Calculated properties

crystal	symmetry	theory	result
GaSb₃P₆O₂₄	R3, no. 146	r²SCAN	r2SCAN gap without SOC 3.75 eV
InSrBa₂	P4mm, no. 99	r²SCAN	average Bader charge of Ba 0.47 e; average Bader charge of Sr 0.84 e; average Bader charge of In -1.77 e
Ca2GdOsO6	C2/m	r2SCAN shifted to the HSE06 gap	RI at 589 nm (31° from the c axis) 2.23; refractive index for 589 nm light polarised at an angle of 56° to the a-axis 2.27; index of refraction at 23° to the b-axis for a wavelength of 589 nm 2.31
ordered Zr₂In₀.₅Ga₀.₅N	P6̄m2, no. 187	r²SCAN	Zr 4d partial density of states at the Fermi level per eV per Zr atom 0.44; In 5s partial density of states at the Fermi level per eV per In atom 0.008; In 5p partial density of states at the Fermi level per eV per In atom 0.10; Ga 4s partial density of states at the Fermi level per eV per Ga atom 0.010; Ga 4p partial density of states at the Fermi level per eV per Ga atom 0.20; N 2p partial density of states at the Fermi level per eV per N atom 0.045
NiNa₃K₃F₈	R3̄m, no. 166	r2SCAN+U	Ni–F nearest-neighbor distance 2.04 angstrom; Na–F nearest-neighbor distance 2.31 angstrom; K–F nearest-neighbor distance 2.59 angstrom
Zr₃Sc₂MgN₆	C2/m, no. 12	r²SCAN	L* value 34; a* 36; CIELAB yellow-blue coordinate b* -26; metric chroma C*ab 44
K3Au3Bi2	R-3m	r2SCAN+rVV10	E_above_hull 0.0 meV atom⁻¹; cohesive energy Ec 2.82 eV per atom; D_calc 7.78 g/cc; ΔEf with SOC -0.379 eV per atom
Bi₂CeRb₃Se₆	C2/m, no. 12	r2SCAN+rVV10	magnitude of the spin contribution to the cerium magnetic moment in the presence of SOC 1.01 Bohr magnetons; net spin moment with SOC 0.99 μB per formula unit